Computed values

Na₃SbTe₃ in P2₁3, No. 198 | HSE06 hybrid DFT | calculated lowest direct bandgap 2.17 eV
CaMgTe₂ (calcium magnesium telluride) in R-3m, No. 166 | r2SCANh | calculated lowest direct bandgap 3.58 eV | mass per unit volume 4.54 g cm⁻³ | E_compound − E_competing phases 53 meV atom⁻¹